Simulation summary

ditungsten carbide (W$_{2}$C) [No. 164], constrained to the Ta$_{2}$C lattice by LAK → density of states within about 0.2 eV of the Fermi level 0.515 states/eV per atom, mean Fermi velocity 6.566 10⁵ m/s
LiCu$_{4}$PAs$_{2}$ [No. 123], pressure: 4 GPa by optB86b-vdW → density of states within about 0.2 eV of the Fermi level 0.454 states/eV per atom
Ga3Sb2PAs4 [R3m] by PBE+D3(BJ) → density of states within about 0.2 eV of the Fermi level 0.282 states/eV per atom
MoReSe$_{4}$ [No. 187], constrained to the MoReS$_{4}$ lattice by rev-vdW-DF2 → density of states within about 0.2 eV of the Fermi level 0.461 states/eV per atom
ZrMoN$_{2}$ [No. 164], ε_[1$\bar{1}$00] = +2%, uniaxial by DFT (PBE) → density of states within about 0.2 eV of the Fermi level 0.356 states/eV per atom, mean Fermi velocity 3.285 10⁵ m/s, energy relative to the unstrained cell 4.947 meV/atom, uniaxial stress, positive in tension 7.229 GPa
SrTiNi$_{2}$Bi$_{2}$ [No. 160], -1.6% (0001) biaxial strain by DFT (LDA) → density of states within about 0.2 eV of the Fermi level 0.352 states/eV per atom
InBSb$_{2}$ [No. 160] by DFT (PBEsol) → density of states within about 0.2 eV of the Fermi level 0.221 states/eV per atom
CoAg [No. 123], constrained to the CoPt lattice by WC → density of states within about 0.2 eV of the Fermi level 1.115 states/eV per atom, spin polarisation near the Fermi level -74.57 %, largest spin moment on one atom 1.679 μB
In$_{2}$GaSbN$_{4}$ [No. 156] by DFT (LDA) → density of states within about 0.2 eV of the Fermi level 0.234 states/eV per atom
TiMoS$_{2}$Se$_{2}$ [No. 156], constrained to the WMoS$_{2}$Se$_{2}$ lattice by DFT (LDA) → density of states within about 0.2 eV of the Fermi level 0.277 states/eV per atom
LiAg2Al [Fm-3m] by LDA (VWN) → density of states within about 0.2 eV of the Fermi level 0.269 states/eV per atom, mean Fermi velocity 12.20 10⁵ m/s
TiNbAl$_{6}$ [No. 12] by DFT (r2SCAN) → density of states within about 0.2 eV of the Fermi level 0.301 states/eV per atom
ScCu2PS2 [I4/mmm], -3% uniaxial strain along [100] by DFT (PBE) → density of states within about 0.2 eV of the Fermi level 0.712 states/eV per atom
ZrPtNi$_{2}$Si$_{4}$ [No. 6] by DFT (LDA) → density of states within about 0.2 eV of the Fermi level 0.383 states/eV per atom
manganese disulfide (MnS$_{2}$) [No. 58] by DFT (r2SCAN) (remark: not the ground state; doubtful) → density of states within about 0.2 eV of the Fermi level 0.274 states/eV per atom, spin polarisation near the Fermi level -94.83 %
FeB-type zirconium monosilicide, -2.4% (001) biaxial strain by AM05 → density of states within about 0.2 eV of the Fermi level 0.272 states/eV per atom
Ti4CoNiCu2 [P4mm] by DFT (LDA) → density of states within about 0.2 eV of the Fermi level 1.017 states/eV per atom, spin polarisation near the Fermi level -14.64 %, largest spin moment on one atom 0.602 μB
InGaNAs [No. 160], ε_[0001] = -1%, uniaxial by DFT (r2SCAN) → density of states within about 0.2 eV of the Fermi level 0.077 states/eV per atom
Nb$_{3}$C$_{2}$ [No. 194], constrained to the Zr$_{3}$C$_{2}$ lattice by DFT (r2SCAN) → density of states within about 0.2 eV of the Fermi level 0.862 states/eV per atom
potassium cerium hafnium oxide (KCeHf2O6) [Amm2], under 15 GPa pressure by DFT (PBEsol) → density of states within about 0.2 eV of the Fermi level 0.693 states/eV per atom, spin polarisation near the Fermi level 100 %, largest spin moment on one atom 0.958 μB
niobium diantimonide (NbSb$_{2}$) [No. 12], -1.6% (010) biaxial strain by DFT (PBEsol) → density of states within about 0.2 eV of the Fermi level 0.159 states/eV per atom, energy relative to the unstrained cell 8.732 meV/atom, mean in-plane stress, positive in tension -3.901 GPa
Zr$_{2}$PtNi [No. 123] by DFT (PBEsol) → density of states within about 0.2 eV of the Fermi level 1.107 states/eV per atom, mean Fermi velocity 4.001 10⁵ m/s
TiMo [No. 166] by DFT (LDA) → density of states within about 0.2 eV of the Fermi level 1.276 states/eV per atom, mean Fermi velocity 4.109 10⁵ m/s
TiTaCo$_{6}$ [No. 123], ε_[100] = +2.4%, uniaxial by DFT (LDA) → density of states within about 0.2 eV of the Fermi level 1.108 states/eV per atom, energy relative to the unstrained cell 4.531 meV/atom, uniaxial stress, positive in tension 5.734 GPa
SrPt2 [Fd-3m] by DFT (LDA) → density of states within about 0.2 eV of the Fermi level 0.667 states/eV per atom
MnP-type NiSi [Pnma], -1% biaxial strain in the (001) plane by DFT (r2SCAN) → density of states within about 0.2 eV of the Fermi level 0.283 states/eV per atom
Zr$_{3}$TiN$_{4}$ [No. 166], +3.6% shear, axes [1$\bar{1}$00] and [0001] by DFT (PBE) → density of states within about 0.2 eV of the Fermi level 0.359 states/eV per atom, energy relative to the unstrained cell 8.329 meV/atom, shear stress 6.378 GPa
ScTaNO [No. 187] by DFT (PBEsol) → density of states within about 0.2 eV of the Fermi level 0.526 states/eV per atom
WMoIrPt [Pmm2], -1% uniaxial strain along [001] by SCAN → density of states within about 0.2 eV of the Fermi level 0.428 states/eV per atom, mean Fermi velocity 6.117 10⁵ m/s, energy relative to the unstrained cell 2.503 meV/atom, uniaxial stress, positive in tension -5.837 GPa
hexagonal tungsten carbide, constrained to the WN lattice by DFT (LDA) → density of states within about 0.2 eV of the Fermi level 0.133 states/eV per atom
ScWSiGe [No. 26] by DFT (PBE) → density of states within about 0.2 eV of the Fermi level 0.635 states/eV per atom
Y$_{2}$Li$_{2}$MgSn [No. 187] by DFT (PBEsol) → density of states within about 0.2 eV of the Fermi level 0.926 states/eV per atom